| Formula | Symmetry | Case | Method | Remark | Result |
|---|---|---|---|---|---|
| Al$_2$O$_3$ (amorphous, 7.2 surface F per nm²) | - | O atom (bonded to C, and to Al of the surface) of intact adsorbed W(CO)6, surface concentration Γ = 0.90 nm⁻² | HSE06 ΔSCF on r2SCAN+rVV10 geometries | its lab check passed, but had no case like this; one small patch, and a learned potential made the glass; the surface is metastable, as it has a lower form | binding energy E$_b$ of the oxygen 1s level with respect to the vacuum level of the surface without adsorbates (calibrated to one measured line) 540.32 eV; O 1s CLS relative to the substrate component 2.60 eV |
| clean rutile TiO$_2$(110) | - | C atom (in CH3O; bonded to 3 H and O) of the adsorbed product of the step MeOH → OMe* + H* (MeOH dissociates at a bond to H), surface concentration Γ = 0.87 nm⁻² | HSE06 ΔSCF on r2SCAN+rVV10 geometries | not checked against measurements; the product may have lower forms | shift in carbon 1s binding energy from that of C bonded to 3 H and O in methanol vapor -0.56 eV |
| ZrHfO$_4$ | Pc | Mg atom occupying a Hf lattice site adjacent to the H interstitial (Mg$_\text{Hf}$–H$_\text{i}$), total spin moment of 0 μB in the +1 charge state and 1 μB in the 0 charge state | DD-r2SCAN | one charge is never the lowest (negative U) | total mass-weighted distortion ΔQ (+1/0) 5.61 amu^½ Å; maximum atomic displacement between charge states +1 and 0 0.96 Å |
| Ta2AlC | P63/mmc | Re migration by the vacancy mechanism, on Al's site, paired with a vacancy of Al | RPBE on r2SCAN geometries | the same calculation in r2SCAN missed its lab check; diffusion in real samples may be far faster | diffusion activation energy at the equilibrium vacancy concentration, bulk Al reference 4.01 eV |
| a Ge dangling bond (backed by three Ge) near the interface of GeO2 on Ge(001) | - | 0.9 Å into the Ge from interface 1, total charge 0, reaction: Ge• + HCl → Ge-Cl + H | LC-ωPBE | one path at one site in one model; an end point may not be fully relaxed; may include a change elsewhere in the stack; not checked against measurements | initial-state energy, E$_{IS}$, with the lone neutral dangling bond and HCl in the gas phase as the energy zero 0.62 eV; E$_{TS}$ − E(DB⁰) − E(HCl, gas) 2.14 eV; relative energy of the final state (zero: separated neutral dangling bond and HCl gas molecule) 1.54 eV; reaction energy for infinitely separated reactants and products 1.48 eV |
| ZrO$_2$ (polar orthorhombic Pca2₁) doped with Zn on 3.12% of the cation sublattice and charge-balanced by vacancies on 1.56% of O sites | - | epitaxially strained to the (001) plane of the polar phase at +2% biaxial strain, in its own lowest-energy orientation, single Zr$_{31}$ZnO$_{63}$ SQS | DFT (LDA) | not checked against measurements | min(a$_{pc}$, b$_{pc}$, c$_{pc}$) 4.948 Å; middle pseudocubic lattice parameter 5.114 Å; maximum pseudocubic lattice parameter 5.310 Å |
| the reaction SiH2I* → SiHI* + H* on Sc/Si-terminated ScSi(010) (axes c < a < b) | - | - | RPBE//rev-vdW-DF2 | a bond is so stretched that an adsorbate may be little more than its pieces; the barrier may be far too high, as the path may not begin at the reactant's lowest pose; only an estimate, as no saddle converged; a reactant or product has no intact minimum | activation barrier relative to the adsorbed reactant 0.29 eV |
| initially clean TiO$_2$-terminated tetragonal SrTiO$_3$(001) slab with 7.4 HBr per square nanometre adsorbed | - | 1.21 nm² supercell | r2SCAN+rVV10 | a rebuilt layer, which a real surface needn't reach | initial mean bond distance to back-bonded O neighbors, intact bonds, for surface Ti that takes up 1 added Br 1.929 Å; average length of the unbroken Ti–O back bonds after surface modification, for surface Ti atoms with 1 added Br attached 1.984 Å |
| bare (110) surface of In$_{0.5}$Ga$_{0.5}$As | - | etch step CH3Cl(g) → CH3 (on 1 As) + Cl (on 1 In) (CH3Cl breaking its C-Cl bond), cell area 1.46 nm² | rev-vdW-DF2//r2SCAN+rVV10 | not checked against measurements; the alloy is an ordered stand-in | E$_a$ (from the adsorbed state) 0.59 eV; E$_{TS}$ (relative to separated reactants) 0.12 eV; reverse barrier 1.43 eV; overall activation energy (maximum energy increase from any state to any subsequent state) 0.59 eV |
| lone P atom on free-standing 2D h-BN with a 6-atom ring vacancy, the pore rim of 6 atoms each carrying one H | - | as landed | HSE06-D3(BJ) on r2SCAN+rVV10 geometries | - | net spin magnetic moment μ$_s$ 1 Bohr magnetons; calculated zone-center energy gap in a periodic sheet of 72 atoms 2.52 eV |
| amorphous In-Ga-Zn-O (In:Ga:Zn = 3:2:1) | - | O atom (bonded to 2 In and 2 Zn; 3.81 Å from the defect) at an O vacancy (charge +2; the missing O was bonded to 2 In, 1 Ga and 1 Zn; nearest metals In at 2.4 Å, In at 2.5 Å, Ga at 2.6 Å, Zn at 2.9 Å and Zn at 3.0 Å) | DFT-r2SCAN | not checked against measurements; a learned potential made the glass; without the cell's charged background, about 0.2 eV higher per unit of positive charge; with the core hole its sign may differ | initial-state O 1s core-level shift (CLS) from the mean O binding energy in the defect-free film -0.09 eV; initial-state chemical shift of the O 1s XPS binding energy from the same atom's defect-free value 0.23 eV |
| amorphous indium-gallium oxide (1:5 In:Ga) | - | O atom (of a hydroxyl; neighbours Ga at 1.93 Å (which has 4 O), In at 2.16 Å (6 O); H at 0.979 Å; 0.98 Å from the defect) at interstitial H (charge -1; as a hydroxyl; nearest metals In at 2.5 Å, Ga at 2.6 Å, Ga at 2.6 Å, In at 3.0 Å and Ga at 3.2 Å) | DFT-r2SCAN | such values missed their lab check; a learned potential made the glass; metals trap two of the electrons, and in HSE06 such forms are almost never as stable as charge +1 | ¹⁷O C_Q 6.46 MHz; quadrupole asymmetry parameter η 0.67 |
| H diffusion in bulk hcp Ti | - | - | DFT-r2SCAN | this method missed its lab check | interstitial H hop barrier 0.55 eV |
| NbN | P-6m2 | Sb migration by the vacancy mechanism, on N's site, paired with a vacancy of N | DFT-r2SCAN | not checked against measurements; a structure wasn't relaxed in its final electronic state; activation energies built on it missed their lab check | in-plane migration barrier, (001) plane 4.21 eV; E$_m$ (3D), upper bound 5.21 eV; highest saddle-point energy for solute jumps, relative to the most stable solute–vacancy pair 4.09 eV |
| P21/c monoclinic ZrO$_2$ with cation-site Sc (3.12%) and anion-site H (1.56%) | - | zero pressure, one Zr$_{31}$ScO$_{63}$H SQS | r2SCAN+rVV10 | - | density (ρ) 5.752 g/cc; effective polar optical phonon frequency 355 cm-1 |
| monoclinic HfO$_2$ | P2$_1$/c | F atom occupying an O lattice site adjacent to a Nb atom occupying a Hf lattice site (F$_\text{O}$–Nb$_\text{Hf}$), charge 0, spin 1, on the O site with 3 Hf at a mean 2.08 Å, about C1 symmetry, nucleus: O with 3 Hf at 2.13 to 2.21 Å and 1 Nb at 2.20 Å, 2.2 Å from the atom with the most spin | r2SCAN on HSE06 geometries | - | C$_Q$(¹⁷O) -0.67 MHz; Voronoi spin population of the atom 0.067 electrons |
| Mo* on Si-terminated Mo$_3$Si(110) with O preadsorbed at a coverage of 5.9 nm⁻² | - | supercell area of 1.35 nm² | rev-vdW-DF2 | the layer rearranges into a higher form than its reference, and a lower one may exist | total net Bader charge summed over the adsorbate atoms 0.57 e; adsorption-induced work function shift Δφ -0.06 eV; highest harmonic vibrational frequency of the adsorbate 226 cm-1 |
| short-circuited RuO$_2$(100)/Hf$_{0.5}$Zr$_{0.5}$O$_2$(001)/RuO$_2$(100) capacitor with a polar Pca2_1 film and O-terminated electrodes | - | 8 cation planes thick, ordered alloy, rutile RuO2 strained to fit the film, abrupt single-domain model, polarization counted from cubic fluorite, with 1/2 O added and 1/2 H added for each outermost cation at its top interface, polarized toward the top interface | r2SCAN+rVV10 | not checked against measurements | P$_⊥$ (E = 0, mid-film structure, vs. cubic fluorite) 57.5 μC cm⁻²; out-of-plane strain at the film centre with respect to bulk constrained to the same in-plane lattice -0.6 %; mean cation–anion relative polar displacement along the plane normal in the bulk 0.29 Å |
| amorphous In-Zn oxide (In:Zn = 1:1) | - | O atom (neighbours In at 2.14 Å (which has 5 O), In at 2.15 Å (4 O), In at 2.16 Å (4 O); 1.53 Å from the defect) at an O vacancy (charge +2; the missing O was bonded to 4 In; nearest metals In at 1.7 Å, In at 2.5 Å, In at 2.7 Å, In at 2.7 Å and Zn at 3.5 Å) | HSE06 ΔSCF on r2SCAN geometries | not checked against measurements; a learned potential made the glass; the structure isn't a minimum in HSE06; without the cell's charged background, about 0.2 eV higher per unit of positive charge | O 1s BE shift vs. mean O BE of the defect-free film 0.60 eV |
| OH-terminated α-cristobalite SiO$_2$(101) with 4.9 single Si-OH groups per nm² | - | band of the Si-O stretch of OH bonded to Si and Zn (one mode per cell) at the reacting site after the step Zn-O-H* + Hf(NMe2)4 → Zn-O-Hf(NMe2)3* + HNMe2 (earlier: ZnMe2 binds at O-H and loses Me as CH4, then H2O replaces the grafted group's Me with OH, releasing CH4), 1.6 nm² surface cell | DFT-PBEsol | not checked against measurements; the product may have lower forms | IR intensity per cell with the field normal to the surface 67 km/mol |
| surface reaction NH$_2$* + O* → NH* + OH* on the Si-terminated Mo$_5$Si$_3$(110) surface | - | - | r2SCAN+rVV10//rev-vdW-DF2 | the same calculation in rev-vdW-DF2 missed its lab check | activation energy relative to the separately adsorbed reactants 1.96 eV |
| hydroxylated monoclinic ZrO$_2$ (001) facet with 7.5 μ-OH groups per nm² | - | C atom (in C2H3O2; bonded to 3 H and C) of reacted acetic acid (split into C2H3O2 (on Zr) and H (on O)), surface concentration Γ = 0.93 nm⁻² | r2SCAN on r2SCAN+rVV10 geometries | other products may be lower | atoms-in-molecules (AIM) charge on C in the ground state -0.04 e; Bader charge on C in the core-hole state, including the charge of the hole -1.10 e; increase in the adsorbate's Bader electron population with the core hole (an overestimate of the charge transfer) 0.12 |
| Zr/Ag(100), single adatom at a close-packed step | - | - | transition-state theory on r2SCAN+rVV10 | this method missed its lab check on barriers; the adatom is metastable, as it's lower once it enters or rearranges the surface; functionals disagree on its spin | interlayer mass-transport rate per path, hopping mechanism, downward, at 25 °C 3.4e-06 s⁻¹; interlayer mass-transport rate per path, hopping mechanism, downward, at 100 °C 0.015 s⁻¹; interlayer mass-transport rate per path, hopping mechanism, downward, at 250 °C 200 s⁻¹; interlayer mass-transport rate per path, hopping mechanism, downward, at 400 °C 40000 s⁻¹ |
| amorphous In-Ga-Zn-O (In:Ga:Zn = 1:1:4) | - | H atom (of a hydroxyl; nearest O at 0.990 and 1.75 Å; its O has Ga at 1.87 Å (which has 4 O), Ga at 1.94 Å (5 O)) at interstitial H (charge +1; as a hydroxyl; nearest metals Zn at 2.3 Å, Ga at 2.4 Å, Zn at 2.5 Å, Ga at 2.6 Å and Zn at 3.1 Å) | HSE06 on r2SCAN geometries | such values missed their lab check, which had only other elements; a learned potential made the glass; includes a lasting rearrangement of the glass | ²H quadrupolar coupling constant (C_Q) 0.215 MHz; quadrupole asymmetry parameter η 0.08 |